DFT results

Task: estimate the HSE06-D3(BJ)//r2SCAN+rVV10 with a ωB97M-V cluster correction result for the etch step (*O)3GeF + HF(g) + H2O(g) → (*O)2GeF2 + *OH + H2O(g) (HF breaking the Ge-O back bond, with H2O as the proton's relay; Ge in place of the reacting Si atom) on single-silanol-terminated (101) surface of α-cristobalite SiO<sub>2</sub> with a hydroxyl density of 4.9 nm⁻² (in-plane cell area of 1.63 nm²) (remark: r2SCAN+rVV10 missed its lab check on barriers; a barrierless path may exist; a higher saddle may lie on the way; a lower path may exist; the saddle covers only a later part of the step).
Answer: ΔE‡ relative to the adsorbed reactants 0.95 eV and transition-state energy relative to the separated reactants -0.31 eV

Task: estimate the r2SCAN+rVV10 result for Co adatom on free-standing DV-graphene (at the saddle point for penetration through the sheet) (remark: the spin state depends on the k-mesh).
Answer: local magnetic moment on the Co atom from Hirshfeld partitioning 1.43 μB and net spin magnetization 1 μB

Q: What does scalar-relativistic r2SCAN give for an isolated pair of neutral F and Cu atoms (lowest electronic state found, spin-unrestricted)?
A: The net unpaired electron count at an internuclear distance of 1 Å is 0.00, the net unpaired electron count at an internuclear distance of 1.1 Å is 0.00, the net unpaired electron count at an internuclear distance of 1.2 Å is 0.00, the net unpaired electron count at an internuclear distance of 1.3 Å is 0.00, the net unpaired electron count at an internuclear distance of 1.4 Å is 0.00 and the net unpaired electron count at an internuclear distance of 1.5 Å is 0.00.

Task: estimate the harmonic transition-state theory on RPBE//rev-vdW-DF2 result for the reaction Al(acac)Cl2* → Al(acac)Cl* + Cl* on Al/Ni-terminated NiAl(110) (acac: acetylacetonate).
Answer: log10 k<sub>b</sub> (s⁻¹ per site, unit coverages) at 300 °C 11.6 and reactive sticking coefficient at 300 °C (log10) -9.0

Q: What does DFT-PBEsol give for wurtzite AlN with Zn on 16.7% of the cation sites and Zr on 16.7% of the cation sites ((0001) film at -3% biaxial strain, one quasi-random Al32Zn8Zr8N48 cell) (remark: not checked against measurements)?
A: The piezoelectrically stiffened longitudinal sound velocity along the c axis is 8.73 km s⁻¹.

Task: estimate the rev-vdW-DF2 result for the elementary step cyclo[CH<sub>2</sub>CH<sub>2</sub>CH<sub>2</sub>CH<sub>2</sub>CH<sub>2</sub>CH<sub>2</sub>CHCH]* → cyclo[CH<sub>2</sub>CH<sub>2</sub>CH<sub>2</sub>CHCH<sub>2</sub>CH<sub>2</sub>CHCH]* + H* on the Rh(211) surface.
Answer: length of the breaking C-H bond in the transition state 1.61 angstrom, imaginary frequency of the transition state (magnitude, rigid slab) 238 1/cm, transition-state net Bader charge of the adsorbate -0.08 e and zero-point energy contribution to the forward activation barrier -0.19 eV

Q: What does optB88-vdW//rev-vdW-DF2 give for the reaction PF* → F* + P* on Si-terminated IrSi(011) (axes b < a < c) (remark: not checked against measurements)?
A: The surface reaction energy ΔE, each adsorbate in its own cell is -0.77 eV.

Q: What does r2SCAN+rVV10 give for the clean W(110) surface (supercell area of 1.48 nm²)?
A: The work function (WF) is 4.99 eV.

Q: What does rev-vdW-DF2 give for the CH<sub>3</sub>CH(CH<sub>3</sub>)C(CH<sub>3</sub>)CH<sub>3</sub>/Ru(0001) adsorption system (remark: this method missed its lab check; some starts fell apart, so it may be short-lived)?
A: The E<sub>f</sub> (vs. CH<sub>4</sub>(g), H<sub>2</sub>(g)) is 3.17 eV.

Q: What does dielectric-dependent range-separated hybrid r2SCAN give for Ti adatom on freestanding monolayer 1T-ZrS<sub>2</sub> (remark: such values missed their lab check)?
A: The transition level ε(-1/0) measured from the VBM is 2.31 eV, the transition level ε(-1/0) measured down from the CBM is 0.55 eV, the CTL (0/-1) w.r.t. vacuum is -5.20 eV, the transition level ε(-2/-1) measured from the VBM is 2.58 eV, the transition level ε(-2/-1) measured down from the CBM is 0.28 eV and the CTL (-1/-2) w.r.t. vacuum is -4.93 eV.

Q: What does r2SCAN+rVV10 give for lone potassium atom on a free-standing one-layer 1H-MoTe<sub>2</sub> membrane with one missing Te atom in the top face (at the saddle point for penetration through the sheet)?
A: The Δz from the sheet mid-plane (positive upward) is -1.71 angstrom, the atoms-in-molecules (AIM) charge on K is 0.69 e, the local magnetic moment on the K atom from Hirshfeld partitioning is 0.01 μB, the net spin magnetization is 1 μB, the shortest K–Te interatomic distance is 2.84 angstrom and the shortest K–Mo interatomic distance is 3.19 angstrom.

Q: What does transition-state theory on HSE06-D3(BJ)//r2SCAN+rVV10 give for the etch step (*Si)3SiBr + HBr(g) → (*Si)2SiBr2 + *SiH (HBr breaking the Si-Si back bond) on Si(111) covered by 1 ML Br (one per top Si atom) (cell area 1.15 nm²) (remark: r2SCAN+rVV10 missed its lab check on barriers; a lower path may exist)?
A: The log10 of the reaction rate per free site (s⁻¹) from the gas at 1 Torr and 25 °C is -60.6, the log10 of the reaction rate per free site (s⁻¹) from the gas at 1 Torr and 250 °C is -33.8, the log10 of the reaction rate per free site (s⁻¹) from the gas at 1 Torr and 600 °C is -19.4, the log10(k/s⁻¹) from the adsorbed state at 25 °C is -54.8 and the log10(k/s⁻¹) from the adsorbed state at 250 °C is -26.7.

Q: What does r2SCAN+rVV10 give for Ca-doped antipolar orthorhombic Pbca HfO<sub>2</sub> with 3.12% Ca on the cation sites and 1.56% charge-compensating O vacancies on the O sites (epitaxial constraint: polar phase (111), biaxial strain -2%, orientation of lowest energy for this phase, 1 SQS, Hf<sub>31</sub>CaO<sub>63</sub>)?
A: The V/N<sub>cation</sub> is 32.42 Å3 and the σ<sub>∥</sub> (mean in-plane stress, tensile positive) is -7.4 GPa.

Task: estimate the ωB97M-V//ωB97X-D3(BJ) result for the gas-phase dissociation Si(nBu)Cl3⁺ → Si(nBu)Cl2⁺ + Cl (remark: not checked against measurements).
Answer: dissociation energy D_0 1.59 eV

Q: What does LAK ΔSCF on r2SCAN geometries give for an O atom (neighbours Ga at 1.81 Å (which has 4 O), Zn at 1.89 Å (3 O), Zn at 1.97 Å (4 O); 2.97 Å from the defect) at an O vacancy holding one H (charge +1; as H on metal; the missing O was bonded to 2 Ga and 2 Zn; nearest metals Zn at 1.6 Å, Zn at 2.2 Å, Ga at 2.3 Å, Ga at 2.6 Å and Ga at 3.5 Å) in non-crystalline InGaZnO<sub>4</sub> formed by cooling at 3 kelvin per picosecond (remark: not checked against measurements; a learned potential made the glass; without the cell's charged background, about 0.2 eV higher per unit of positive charge)?
A: The core-electron binding energy shift ΔCEBE of O 1s from the O mean in the defect-free film is -0.57 eV.

Q: What does DFT-r2SCAN give for an O atom (bonded to 1 In and 3 Zn; 2.89 Å from the defect) at interstitial H (charge -1; as H on metal; nearest metals Zn at 1.6 Å, Zn at 1.9 Å, Zn at 2.6 Å, Ga at 2.8 Å and Zn at 3.2 Å) in amorphous InGaZnO_x (In/Ga/Zn molar ratio 1/1/2) (remark: not checked against measurements; a learned potential made the glass; usually not the lowest form at this charge; without the cell's charged background, about 0.2 eV higher per unit of positive charge; with the core hole its sign may differ)?
A: The initial-state O 1s core-level binding energy shift relative to the O average in the defect-free film is 0.33 eV and the initial-state O 1s core-level binding energy shift relative to the same atom in the defect-free structure is -0.01 eV.

Task: estimate the DFT-r2SCAN result for phosphorus replacing copper at the intrinsic stacking fault on the (111) plane in Cu (Fm-3m, #225) (remark: this method missed its lab check).
Answer: change in fault energy per 1% of sites, estimated for a dilute random solid solution -11.5 mJ/m²

Task: estimate the DFT-HSE06 result for v<sub>O</sub> in tetragonal GeO<sub>2</sub> (charge +1, spin 1/2, about C2v symmetry, nucleus: O with 3 Ge at 1.85 to 1.95 Å, 3.35 Å from the atom with the most spin, mean of 4 alike) (remark: this charge is never the stable one).
Answer: a<sub>iso</sub>(¹⁷O) -12.6 MHz, b(¹⁷O) in A∥ = a + 2b -2.28 MHz, nuclear quadrupole coupling constant of ¹⁷O 7.51 MHz, EFG asymmetry (V<sub>xx</sub> − V<sub>yy</sub>)/V<sub>zz</sub> 0.22, ∫(ρ↑ − ρ↓) dV over the atom's Voronoi cell 0.018 electrons and N<sub>s</sub>↑ − N<sub>s</sub>↓ in the atom's PAW sphere 0.001 electrons

Q: What does r2SCAN+rVV10//rev-vdW-DF2 give for an adlayer of PF3 on Mo/Si-terminated tetragonal MoSi2(110) (1.25 nm² cell) (remark: not checked against measurements)?
A: The adsorption energy per adsorbate averaged over the adlayer, 0.8 per square nanometre, negative if bound is -2.00 eV, the adsorption energy per adsorbate averaged over the adlayer, 1.6 per square nanometre, negative if bound is -2.04 eV, the adsorption energy per adsorbate averaged over the adlayer, 2.4 per square nanometre, negative if bound is -2.06 eV, the adsorption energy per adsorbate averaged over the adlayer, 3.2 per square nanometre, negative if bound is -2.07 eV, the adsorption energy per adsorbate averaged over the adlayer, 4.0 per square nanometre, negative if bound is -2.07 eV and the adsorption energy per adsorbate averaged over the adlayer, 4.8 per square nanometre, negative if bound is -2.10 eV.

Task: estimate the r2SCAN + defect scattering theory result for Ni<sub>Ta</sub> in TaSi<sub>2</sub> (P6<sub>2</sub>22, #180) (remark: not checked against measurements).
Answer: direction-averaged residual resistivity per atomic percent in the dilute limit 85.1 μΩ cm per at.%, a-axis residual resistivity per atomic percent in the dilute limit 101 μΩ cm per at.% and Δρ<sub>0</sub>,c per at.% in the dilute limit 52.4 μΩ cm per at.%

Q: What does optB88-vdW//rev-vdW-DF2 give for *CH<sub>2</sub>CC → *CHCC + *H over Mo(110) (remark: the same calculation in rev-vdW-DF2 missed its lab check)?
A: The activation barrier relative to the adsorbed reactant is 0.69 eV.

Task: estimate the RPBE//r2SCAN+rVV10 result for the reaction S(surface) + H2O(g) → O(surface) + H2S(g) on ML-MoS<sub>2</sub> with a substitutional O density of 5.7 nm⁻² on S sites (cell area 1.40 nm²) (remark: not checked against measurements).
Answer: average ΔE of reaction over the coverage range from zero to the present coverage 1.02 eV and incremental reaction energy, averaged from 2.9 per nm² up to this coverage 1.09 eV

Task: estimate the B2GP-PLYP-D3(BJ)//ωB97X-D3(BJ) result for the gas-phase dissociative ionization e⁻ + ZnMe(SiCl3) → Zn(SiCl3) + CH3⁺ + 2 e⁻ (remark: not checked against measurements).
Answer: thermochemical threshold E<sub>th</sub>(0 K) 12.74 eV

Q: What does DFT-r2SCAN give for t-Hf<sub>0.5</sub>Zr<sub>0.5</sub>O<sub>2</sub>:Al (P42/nmc) with 6.25% Al on the cation sublattice and 1.56% charge-compensating V_O on the O sublattice (epitaxial constraint: polar phase (111), biaxial strain +1%, orientation of lowest energy for this phase, 1 SQS, Hf<sub>15</sub>Zr<sub>15</sub>Al<sub>2</sub>O<sub>63</sub>) (remark: the same calculation in r2SCAN+rVV10 missed its lab check; the tetragonal cell is distorted, and is tetragonal only on average)?
A: The energy relative to the polar orthorhombic Pca2_1 film is 15.4 meV per formula unit.

Q: What does r2SCAN-D4/SMD//B3LYP-D4 with no outer waters give for the reaction of [Au(H<sub>2</sub>O)<sub>2</sub>]⁺ with C<sub>3</sub>H<sub>4</sub>N<sub>2</sub> in water to give [Au(C<sub>3</sub>H<sub>4</sub>N<sub>2</sub>)(H<sub>2</sub>O)]⁺ and H<sub>2</sub>O (ligand, in any protonation state: pyrazole) (remark: the same calculation in ωB97M-V/SMD missed its lab check; the method's mean absolute error on like measurements is 8.8 log units)?
A: The log K for binding at 25 °C is 12.4.

Task: estimate the PBE0-D3(BJ)/SMD//B3LYP-D4 with no outer waters result for the aqueous conversion of [CaCl(OH)(H2O)5] (distorted pentagonal bipyramidal, singlet) to [CaCl(OH)(H2O)3] (trigonal bipyramidal, singlet) (balanced with H2O(l)) (remark: not checked against measurements).
Answer: ΔG⦵ at 25 °C 8.8 kJ/mol

Q: What does B2GP-PLYP-D3(BJ)//ωB97X-D3(BJ) give for gaseous AsHCl2 (name: dichloroarsine) (remark: not checked against measurements)?
A: The adiabatic ionisation energy is 9.98 eV, the adiabatic electron affinity is 1.72 eV and the vertical detachment energy (VDE) of the anion is 3.74 eV.

Q: What does LAK on r2SCAN geometries give for an O atom (bonded to 1 In, 2 Ga and 1 Zn; to 2 Ga and 1 Zn without the defect; 3.94 Å from the defect) at interstitial H (charge -1; as a hydroxyl; nearest metals Zn at 2.3 Å, In at 2.5 Å, Zn at 2.5 Å, In at 2.6 Å and Ga at 2.7 Å) in amorphous InGaZnO_x (In/Ga/Zn molar ratio 2/1/2) (remark: such values missed their lab check; a learned potential made the glass; it may ionize in a larger cell; metals trap two of the electrons, and in HSE06 such forms are almost never as stable as charge +1; includes a lasting rearrangement of the glass)?
A: The ¹⁷O NMR quadrupolar coupling parameter C_Q is 2.19 MHz.

Task: estimate the optB88-vdW//rev-vdW-DF2 result for AlCl3 on the Al/Ir-terminated (110) surface of IrAl (remark: the same calculation in rev-vdW-DF2 missed its lab check on binding energies).
Answer: Gibbs adsorption energy within the harmonic approximation at 200 °C and 10 Pa -0.81 eV, Gibbs adsorption energy within the harmonic approximation at 300 °C and 10 Pa -0.55 eV and Gibbs adsorption energy within the harmonic approximation at 400 °C and 10 Pa -0.31 eV

Task: estimate the LAK on r2SCAN geometries result for an O atom (neighbours Zn at 1.84 Å (which has 3 O), Zn at 2.00 Å (4 O), Zn at 2.04 Å (4 O), Zn at 2.06 Å (4 O); 2.66 Å from the defect) at an O vacancy holding two H (charge +1; as two H on metals; the missing O was bonded to 4 Zn; nearest metals Zn at 1.7 Å, Zn at 2.0 Å, Zn at 2.5 Å, Zn at 3.2 Å and Zn at 3.5 Å) in amorphous In-Zn mixed oxide with a molar In-to-Zn ratio of 1:3 (remark: a learned potential made the glass; the structure isn't a minimum in HSE06; this form is never the stable one in HSE06).
Answer: ¹⁷O isotropic hfcc -20.9 MHz, ¹⁷O hyperfine coupling A<sub>xx</sub> (smallest-magnitude principal value) -8.9 MHz, ¹⁷O HFC tensor principal value of intermediate magnitude -9.1 MHz and ¹⁷O hyperfine coupling A<sub>zz</sub> (largest-magnitude principal value) -44.5 MHz

Q: What does PBEsol + Landauer transport give for the Σ59 (553)[1-10] symmetric tilt grain boundary in fcc Ag (remark: the same calculation in r2SCAN missed its lab check)?
A: The specific resistance (resistance × area) is 0.222 fΩ m², the mean electron reflection probability is 16.2 % and the Landauer G/A is 0.7292 ×10¹⁵ S/m².

Q: What does ωB97X-D3(BJ) give for gaseous Sb(NMe2)2⁻ (singlet, anion of: bis(dimethylamido)antimony)?
A: The r(Sb-N) (center to ligand) is 2.090 angstrom and the N–Sb–N valence angle is 100 deg.